## gaseous NbF5(AsH3), name: (arsine)pentafluoroniobium
binary-encounter-Bethe (BEB) theory on G0W0 levels//ωB97X-D3(BJ) results
remark: not checked against measurements
total ionisation cross section σ_ion for 100 eV electrons: 14.2 Å²
total ionisation cross section σ_ion for 200 eV electrons: 12.5 Å²
total ionisation cross section σ_ion for 500 eV electrons: 8.02 Å²
total ionisation cross section σ_ion for 1000 eV electrons: 5.04 Å²

## aluminium nitride in P63mc, Be_i at the threading screw dislocation (b = c), pure screw, b = [0001] along its own line, minimum-energy core found, single defect in a cell 10.0 Å long along the line
dielectric-dependent r²SCAN hybrid on r²SCAN geometries results
remark: the same calculation in r2SCAN missed its lab check in Si; the core shifts or is rebuilt, so it depends on the defects' spacing
defect–dislocation binding energy at midgap EF, q = 0 at the core and q = +2 in the bulk, positive for attraction: 5.27 eV

## gas-phase formation of Hf(CH3S)I3 and HI from HfI4 and CH3SH by protonolysis
r²SCAN-D4//ωB97X-D3(BJ) results
remark: the same calculation in ωB97M-V missed its lab check on transition metals' reaction enthalpies
heat of reaction ΔH at 298 K: 45.2 kJ mol⁻¹

## interstitial H near the interface of amorphous HfO2 on amorphous Al2O3, 1.1 Å into the amorphous Al2O3 from interface 1, bonded to 1 O at charge +1, bonded to 1 Al + 1 Hf at charge -1
DFT-HSE06 results
remark: one site in one model; its depth differs with its charge
total spin magnetic moment (q = +1): 0.00 μB
nearest-neighbour distance of the H atom (H–O), q = +1: 0.986 Å
IAO partial charge on H (charge state +1): 0.39 e

## SiHI2 adsorbed on Ru/Si-terminated CsCl-type RuSi(110) precovered with 3.1 PF3 per nm², 0.97 nm² cell
rev-vdW-DF2 results
closest I(ads)–Ru(surf) contact: 2.80 Å
closest Si(ads)–Ru(surf) contact: 2.38 Å
longest I-Si bond length in the adsorbate: 2.62 Å
intra-adsorbate Si–H bond length: 1.49 Å

## bare (-111) surface of monoclinic ZrO2, surface O atom (bonded to 2 Zr, and to B of the adsorbate; level with the adsorbate-free surface's top heavy atom) beside intact adsorbed BF3, 0.75 nm⁻² coverage
PBEsol ΔSCF on r²SCAN+rVV10 geometries results
remark: its lab check passed, but had no case like this
O 1s binding energy (referenced to the vacuum level of the adsorbate-free surface, calibrated to one measured line): 535.97 eV
O 1s CLS relative to the substrate component: 0.63 eV

## bare Ge(100), with buckled dimers (p(2×2)), C atom (bonded to H, N and C; C-N 1.34 Å, C-C 1.41 Å) of intact adsorbed pyrrole, coverage 0.78 per nm²
r²SCAN ΔSCF on r²SCAN+rVV10 geometries results
remark: not checked against measurements; less sure, as electrons probably drifted into a level that the hole pulls down
core-level C 1s binding-energy shift (relative to C bonded to H, N and C in gaseous pyrrole): -0.42 eV
final-state (screening) part of the C 1s shift (relative to C bonded to H, N and C in gaseous pyrrole): -2.55 eV

## gadolinium-doped HfO2, monoclinic P21/c polymorph, 12.5% cation-site substitution, 3.12% of O sites vacant as compensation, epitaxially strained to the (001) plane of the polar phase at 0% biaxial strain, in its own lowest-energy orientation, single Hf28Gd4O62 SQS
DFT (LDA) results
remark: not checked against measurements
ΔE relative to the polar Pca2_1 film: -11.9 meV per formula unit

## a free-standing (101) film of 6 cation layers cut from anatase (I41/amd) TiO2, 2×1 cell, bare, doped with 1 Zr for Ti per 39 Å² cell, dopants in the outermost cation layer
PBEsol on r²SCAN+rVV10 geometries results
remark: the same calculation in r2SCAN+rVV10 missed its lab check
segregation energy from the film's middle (negative if favorable): -0.105 eV per Zr

## (Sc, F) co-substituted perovskite SrZrO3 (1 Sc on Zr sites and 1 F on O sites per 8 formula units), lowest-energy configuration found, zero stress, space group P1, pseudocubic axes with a ≤ b ≤ c
DFT-PBEsol results
remark: the same calculation in PBEsol on the r2SCAN+rVV10 structure missed its lab check
clamped-ion permittivity ε∞,a: 4.58
electronic dielectric constant ε∞ along b: 4.46
high-frequency dielectric constant along c: 4.59

## rupture of the Si–H bond in SiH2(OH)-H on reaction with F⁻ in aqueous medium, associative pathway, 3 additional explicit waters, etchant concentration 1 mol/L
ωB97M-V/SMD//B3LYP-D4 results
remark: this method missed its lab check; no saddle was found, so a constrained structure stands in for it; in ωB97M-V/SMD it lies below a neighboring minimum, so is no barrier from that side
Gibbs free energy change ΔG on going from the separated reactants to the second TS (Si–H scission) at 25 °C: 78.8 kJ mol⁻¹

## rhombohedral Bi2Se3 in R-3m, La on Bi's site
DD-RSH-CAM results
remark: this method missed its lab check
only stable charge state: 0.00 e

## reaction Al(CH3CH(CH2)CH3)2* → Al(CH3CH(CH2)CH3)* + CH3CH(CH2)CH3* on Al/Cu-terminated η2-CuAl(001) (axes b < c < a)
RPBE//rev-vdW-DF2 results
energy barrier for the surface reaction from the adsorbed initial state: 0.18 eV

## 3C-gallium(III) phosphide, Ru_Ga, ground-state configuration in each charge state
DFT-r2SCAN results
remark: not checked against measurements
P_min (q = 0), lowest principal value of the elastic dipole tensor Pij (P > 0 for expansion): -4.6 eV
intermediate eigenvalue of the elastic dipole tensor in charge state 0 (positive for lattice expansion): -4.2 eV
elastic dipole tensor, max. principal value (q = 0, > 0 for expansion): 2.0 eV

## As substituting for Si at the metastable form of the coincidence interface of Si-terminated NiSi2(111) with N-terminated TiN(111), areal solute density 1/0.88 nm⁻², commensurate 7:12 surface cells, θ = 10.9°, ε(TiN) = -2.8%, -2.8%
DFT-r2SCAN results
remark: not checked against measurements; an idealized interface, with no sites tried inside the TiN; the clean interface may be only metastable; the fracture surfaces are metastable; the conductor would break within itself first
free-surface segregation energy (substitutional, bulk NiSi2 reference, solute on the NiSi2 fracture face, negative = binding): -2.03 eV

## amorphous ternary oxide containing gallium and zinc in a mole ratio of 1 to 2, O atom (bonded to 2 Ga and 1 Zn at 1.86 to 1.94 Å), quenched, defect-free, sample ID 6
r²SCAN with semicore states results
remark: such values missed their lab check; a learned potential made the glass
oxygen-17 quadrupolar coupling C_Q: 4.97 MHz